Calculated properties

Task: estimate the r²SCAN with HSE06 band edges result for the silver self-interstitial in Ag1 Sc1 Se2 (No. 164) (in the growth that favours it most).
Answer: defect formation enthalpy with the Fermi energy at midgap 1.06 eV

Task: estimate the DFT (r2SCAN) result for the (100) surface of Co1 Ga2 Mn1 Rh2 Ti2 (No. 115) (TiMnRhGa-terminated, with TiCoRhGa beneath).
Answer: vacuum work function 4.51 eV

Task: estimate the RPA+ on HSE06's orbitals result for Ca_i diffusion in zinc-blende gallium(III) arsenide (doubly positive).
Answer: migration energy for three-dimensional diffusion 1.52 eV

Task: estimate the DD-RSH-CAM result for a tin-on-sulfur antisite defect in S4 Sn1 Sr2 (No. 40) (site 8c at 0.05 0.27 0.16) (remark: further charges may be stable).
Answer: charge-state transition level (4+/3+) referenced to the VBM 0.28 eV, charge-state transition level (4+/3+) under the CBM 4.03 eV, charge-state transition level (3+/2+) referenced to the VBM 1.03 eV, charge-state transition level (3+/2+) under the CBM 3.29 eV, charge-state transition level (2+/0) referenced to the VBM 2.70 eV and charge-state transition level (2+/0) under the CBM 1.61 eV

Q: What does DFT (r2SCAN) give for the (001) surface of Ge1 Si3 Ti4 (No. 11) (Ti-terminated, with Ge beneath)?
A: The vacuum work function is 3.00 eV.

Q: What does DFT (r2SCAN) give for a random solid solution of W0.238Mo0.762Si2 (No. 139)?
A: The heat of mixing is -0.6 meV per atom, the regular solution parameter Ω is -0.011 eV per shared site, the density is 7.16 g/cm^3 and the unit-cell volume increase over the Vegard value is 0.0 %.

Q: What does hybrid DFT (HSE06) give for the (10-4) surface of CaFeF5 (P21/c) (ending in half a plane of F over half a plane of CaFeF, half a plane of F and 2 F, from the bulk band edges)?
A: The electron affinity (EA) is 3.97 eV.

Task: estimate the DFT (r2SCAN) result for a neutral Si vacancy in C40 CrSi2 (P6222) (Si-rich).
Answer: formation energy without structural relaxation 2.58 eV

Q: What does r²SCAN with HSE06 band edges give for a potassium-on-strontium antisite defect in K2 O12 P4 Sr1 (No. 82) (remark: further charges may be stable)?
A: The ZPL energy for electron capture by the 0 charge state is 5.61 eV, the Franck–Condon relaxation energy on electron trapping by the 0 charge state is 1.52 eV, the mean phonon energy ħω for electron capture at q = 0 is 84 meV, the lower bound on the Huang–Rhys factor S for electron capture in charge state 0 is 18.1, the classical NMP barrier (e⁻ capture, initial charge state 0) is 2.75 eV and the peak emission energy E_em for electron capture at charge 0 (if radiative) is 4.09 eV.

Q: What does hybrid DFT (HSE06) give for Br on Te's site in CaTe2 (Pa-3)?
A: The charge-state transition level (+/0) referenced to the VBM is 0.99 eV, the donor ionization energy (+/0) is 1.60 eV, the acceptor ionization energy (0/-) is 1.26 eV and the charge-state transition level (0/-) under the CBM is 1.33 eV.

Task: estimate the DFT (r2SCAN) result for a random alloy of V0.5Mo0.5P4 (C2/c).
Answer: E_f -0.42 eV per atom

Q: What does DFT (r2SCAN) give for the (110) surface of Y3AlO6 (Cmc21) (ending in O over Y, O and Al)?
A: The E_surf is 1.13 J m⁻².